## SrBi2O6 (P-31m), at 3 GPa
r²SCAN results
theoretical minimum direct band gap: 2.094 eV

## MgK2H3F (Immm)
r²SCAN+D4 results
theoretical minimum direct band gap: 4.497 eV

## Hf2TiS5Se (Cm), +1.5% uniaxial strain along [100]
LDA results
theoretical minimum direct band gap: 0.367 eV

## titanium orthosilicate (I-4)
GGA-PBEsol results
theoretical minimum direct band gap: 4.404 eV